First-principles data

Task: estimate the rev-vdW-DF2 result for CCH2CH2CCCHCHC adsorbed on Ir(111).
Answer: closest C(ads)–Ir(surf) contact 1.97 Å and d_max(C-C) within the adsorbate 1.54 Å